With DFT-HSE06, we obtain for a Hg atom occupying a Zr lattice site (HgZr) in baddeleyite (ZrO₂) (total magnetic moment 1 μB for q = -1 and 0 μB for q = -2) (remark: one charge is never the lowest (negative U)) an offset ΔQ of the potential energy curve minima for charge states -1 and -2 of 2.92 amu^½ Å and a largest atomic displacement between the -1 and -2 charge states of 0.15 Å.
With DFT-HSE06, we obtain for a N interstitial defect (Nᵢ) in 4H-SiC (total magnetic moment 0 μB for q = +1 and 1 μB for q = 0) an offset ΔQ of the potential energy curve minima for charge states +1 and 0 of 0.80 amu^½ Å and a largest atomic displacement between the +1 and 0 charge states of 0.08 Å.
With DFT-r2SCAN, we obtain for a N interstitial defect (Nᵢ) in Si (total spin moment of 1 μB in the 0 charge state and 0 μB in the -1 charge state, with a metastable structure in the -1 charge state) (remark: one charge would lose its carrier to a band) an offset ΔQ of the potential energy curve minima for charge states 0 and -1 of 2.04 amu^½ Å and a largest atomic displacement between the 0 and -1 charge states of 0.26 Å.
Calculations on an Ir atom occupying a Hf lattice site (IrHf) in monoclinic HfO₂ [P2₁/c, #14] (total magnetic moment 1 μB for q = 0 and 0 μB for q = -1) with DFT-HSE06 yield an offset ΔQ of the potential energy curve minima for charge states 0 and -1 of 1.80 amu^½ Å and a largest atomic displacement between the 0 and -1 charge states of 0.12 Å.
With DFT-r2SCAN, we obtain for a Si vacancy defect (VSi) in hafnon (HfSiO₄) (total spin moment of 4 μB in the +2 charge state and 3 μB in the +1 charge state, with a metastable structure in the +1 charge state) (remark: the same atoms are lower as another defect) an offset ΔQ of the potential energy curve minima for charge states +2 and +1 of 5.40 amu^½ Å and a largest atomic displacement between the +2 and +1 charge states of 0.84 Å.
Calculations on P on N's site in beta-Si3N4 [P63/m] (on the N site with 3 Si neighbours at a mean 1.73 Å, net spin 1 μB at charge +1 and 0 μB at charge 0, in a metastable form at charge 0) with DD-r²SCAN (remark: one charge is never the lowest (negative U)) yield an offset ΔQ of the potential energy curve minima for charge states +1 and 0 of 1.05 amu^½ Å and a largest atomic displacement between the +1 and 0 charge states of 0.14 Å.
With HISS, we obtain for a Bi atom occupying an In lattice site (BiIn) in bixbyite In₂O₃ [Ia-3, #206] (In site, CN = 6 (O), d_avg = 2.19 Å, M = 1 μB (q = +1), 0 μB (q = 0)) an offset ΔQ of the potential energy curve minima for charge states +1 and 0 of 1.51 amu^½ Å and a largest atomic displacement between the +1 and 0 charge states of 0.12 Å.
With DFT-r2SCAN, we obtain for a La vacancy defect (VLa) in hexagonal La₂O₃ (total spin moment of 1 μB in the 0 charge state and 0 μB in the -1 charge state, with a metastable structure in the 0 charge state) (remark: the same atoms are lower as another defect) an offset ΔQ of the potential energy curve minima for charge states 0 and -1 of 1.40 amu^½ Å and a largest atomic displacement between the 0 and -1 charge states of 0.09 Å.